First-principles data

## dissociation of adsorbed CHC(O)O into adsorbed CC(O)O and H on Ru(101̄5)
r2SCAN+rVV10//rev-vdW-DF2 results
remark: the same calculation in rev-vdW-DF2 missed its lab check
intrinsic activation energy of the surface step, from the adsorbed reactant: 0.34 eV

## SiO₂/4H-SiC(112̄0) system with nitrogen incorporation, Si vacancy with added 4 H (charge 0; 1.9 Å into the 4H-SiC from the interface; nearest its centre are H at 1.0 Å, H at 1.0 Å and H at 1.2 Å) in a stack
PBEsol on HSE06 geometries results
remark: atoms' shifts narrowly missed their lab check; one small model of the interface
defect-induced initial-state O 1s core-level shift for one atom 3.4 Å from the defect center: 0.13 eV
defect-induced initial-state C 1s core-level shift for one atom 3.5 Å from the defect center: 0.04 eV
defect-induced initial-state O 1s core-level shift for one atom 3.9 Å from the defect center: 0.02 eV
defect-induced initial-state O 1s core-level shift for one atom 4.6 Å from the defect center: 0.12 eV

## amorphous indium gallium zinc oxide with an atomic ratio of In:Ga:Zn = 1:1:2, O atom (bonded to 2 In and 2 Zn; 3.20 Å from the defect) at interstitial H (charge +1; as a hydroxyl; nearest metals Zn at 2.5 Å, Zn at 2.6 Å, Zn at 2.6 Å, Zn at 2.9 Å and Zn at 3.0 Å)
r²SCAN results
remark: not checked against measurements; a learned potential made the glass; includes a lasting rearrangement of the glass; without the cell's charged background, about 0.2 eV higher per unit of positive charge; with the core hole its sign may differ
initial-state contribution to the O 1s binding energy shift from the average over O atoms in the defect-free film: 0.07 eV
initial-state contribution to the O 1s binding energy shift, referenced to the same atom with no defect present: -0.12 eV

## β-Si3N4 in P63/m, Pb on Si's site, net spin 0 μB at charge 0 and 1 μB at charge -1
HSE results
remark: one charge is never the lowest (negative U); such energies were too low in their lab check
vertical photoluminescence energy for electron capture at charge 0: 0.81 eV
Franck-Condon photoionization energy for electron release from charge -1: 2.77 eV
vertical PL energy, valence band hole captured by the defect at q = -1: 3.00 eV
vertical hole photoionization energy of the defect in charge state 0: 4.96 eV